Formula  Symmetry  System  Method  Remark  Result
CoNiSi  Pnma  Mo substituting for Co, 25% Mo  WC  -  density of states within about 0.4 eV of the Fermi level 0.905 states/eV per atom; spin polarisation near the Fermi level -27.16 %; net spin moment of the cell 2.55 μB; largest spin moment on one atom 0.924 μB
ordered In0.75Al0.25As0.25Sb0.75  P3m1  As-site P (PAs), substituted fraction x = 1/4  DFT-PBEsol  -  density of states within about 0.4 eV of the Fermi level 0.074 states/eV per atom
BiIn3Te2  I4/mmm  -  TM  -  density of states within about 0.4 eV of the Fermi level 0.365 states/eV per atom
Co6CaAs4  P-6m2  Co-site Pd (PdCo) (11-fold site), substituted fraction x = 1/18  mBEEF  -  density of states within about 0.4 eV of the Fermi level 0.654 states/eV per atom
Ga2TaSr3O9  P-3m1  neutral Ga vacancy (VGa), 30-atom simulation cell  DFT-HSE06  -  density of states within about 0.4 eV of the Fermi level 0.484 states/eV per atom
MgIr2  P63/mmc  neutral Ir vacancy (12-fold site), 36-atom cell  DFT-r2SCAN  -  density of states within about 0.4 eV of the Fermi level 0.658 states/eV per atom
PtCu2Al  P4/mmm  neutral Cu-on-Pt antisite, 32-atom cell  rMS-RPBEl  -  density of states within about 0.4 eV of the Fermi level 0.364 states/eV per atom
RhIr3Y2  R-3m  Rh-site Ru (RuRh), substituted fraction x = 1/4  SG4  -  density of states within about 0.4 eV of the Fermi level 0.791 states/eV per atom
HfSc2Mg  P4/mmm  neutral Mg antisite on the Sc site (MgSc), 48-atom simulation cell  DFT-PBEsol  -  density of states within about 0.4 eV of the Fermi level 1.041 states/eV per atom
In2La6N  Fm-3m  N-site As (AsN), substituted fraction x = 1/4  DFT-PBEsol  -  density of states within about 0.4 eV of the Fermi level 1.062 states/eV per atom
Mn2YB2  I4/mmm  B-site Ga (GaB), substituted fraction x = 1/10  DFT-HSE06  doubtful: the cell isn't fully relaxed  density of states within about 0.4 eV of the Fermi level 0.319 states/eV per atom; spin polarisation near the Fermi level 36.08 %; net spin moment of the cell 34.14 μB; largest spin moment on one atom 3.627 μB
RuLaAsO  P4/nmm  -  HISS  -  density of states within about 0.4 eV of the Fermi level 0.198 states/eV per atom
TiHfSb  P4/nmm  neutral Hf antisite on the Sb site (HfSb), 24-atom simulation cell  DFT-PBEsol  -  density of states within about 0.4 eV of the Fermi level 0.804 states/eV per atom
phi-In2Ag  -  Ag-site Ni (NiAg), substituted fraction x = 1/8  DFT-r2SCAN  -  density of states within about 0.4 eV of the Fermi level 0.375 states/eV per atom
Au3Pd12Mn  P4/mmm  Pd-site Cu (CuPd) (site 5 of 5), substituted fraction x = 1/24  DFT-PBEsol  -  density of states within about 0.4 eV of the Fermi level 1.140 states/eV per atom; spin polarisation near the Fermi level 4.18 %; largest spin moment on one atom 3.903 μB
Ga4Pd8Y  C2/m  -  mBEEF  -  density of states within about 0.4 eV of the Fermi level 0.388 states/eV per atom
Ti2TaNbAl12  P4/mmm  Hg substituting for Al (next to 8 Al and 4 Nb), 8.33% Hg  DFT-HSE06  -  density of states within about 0.4 eV of the Fermi level 0.314 states/eV per atom
Co2YLa  Amm2  -  DFT-r2SCAN  -  density of states within about 0.4 eV of the Fermi level 1.122 states/eV per atom
MoAl5  R-3c  -  r2SCAN+D3(BJ)-ATM+SOC  -  density of states within about 0.4 eV of the Fermi level 0.241 states/eV per atom
Ga6Cu6Y  C2/m  neutral Ga vacancy (VGa) (site 2 of 3), 26-atom simulation cell  r2SCAN+SOC  -  density of states within about 0.4 eV of the Fermi level 0.309 states/eV per atom
AlSrSi2  P-3m1  -  DFT (LDA)  -  density of states within about 0.4 eV of the Fermi level 0.214 states/eV per atom
Ir2Ta2La  I4/mmm  -  HSEsol  -  density of states within about 0.4 eV of the Fermi level 0.496 states/eV per atom; shear modulus (Hill average) 63.61 GPa; Young's modulus (Hill average) 170.2 GPa; elastic constant C11 288.1 GPa; elastic constant C12 140.2 GPa; elastic constant C13 127.3 GPa
RhMoZrHf  F-43m  neutral Zr vacancy (VZr), 32-atom simulation cell  SCAN+rVV10  -  density of states within about 0.4 eV of the Fermi level 0.875 states/eV per atom
RhRuZrMg  P4mm  neutral Zr antisite on the Rh site (ZrRh), 32-atom simulation cell  DFT-PBEsol  -  density of states within about 0.4 eV of the Fermi level 0.445 states/eV per atom
La2BiO2  I4/mmm  Li substituting for Bi, 1 in 5  DFT-PBEsol  -  density of states within about 0.4 eV of the Fermi level 0.179 states/eV per atom
AlCo2Ir2Ti2Mg  P-4m2  Al-site Cd (CdAl), substituted fraction x = 1/4  r2SCAN+rVV10  -  density of states within about 0.4 eV of the Fermi level 0.348 states/eV per atom; spin polarisation near the Fermi level 43.77 %; net spin moment of the cell 3.24 μB; largest spin moment on one atom 1.120 μB
Al5Au7  C2/m  Au-site Pd (PdAu) (next to 4 Al and 9 Au), substituted fraction x = 1/21  r2SCAN+SOC  -  density of states within about 0.4 eV of the Fermi level 0.252 states/eV per atom
Li3Cu4  C2/m  -  r2SCAN+D3(BJ)  -  density of states within about 0.4 eV of the Fermi level 0.283 states/eV per atom
Ti2MoCu  P4/mmm  Mg substituting for Ti, 1 in 16  DFT-r2SCAN  -  density of states within about 0.4 eV of the Fermi level 0.908 states/eV per atom
InTi4MgN2  P-6m2  N-site O (ON), substituted fraction x = 1/8  DFT-r2SCAN  -  density of states within about 0.4 eV of the Fermi level 0.549 states/eV per atom
Mg3Y2Lu2Co2  P2/m  -  OFR2  -  density of states within about 0.4 eV of the Fermi level 0.868 states/eV per atom
Sn2Cu3Pd2Co  Pmmm  -  HISS  -  density of states within about 0.4 eV of the Fermi level 0.325 states/eV per atom